{"formula": "unsupported c-ZrO₂(111) film (P-43m, 3 cation layers)", "case": "clean slab with symmetry constraints", "xc": "HSE06 on r2SCAN+rVV10 geometries", "remark": "not checked against measurements; keeps its phase only while its symmetry is held", "surface energy (mean of both faces) [J m⁻²]": 1.08, "relative energy ΔE referenced to monoclinic P21/c bulk [meV per cation]": 633.4, "magnitude of the vacuum-level step across the film [eV]": 0.05}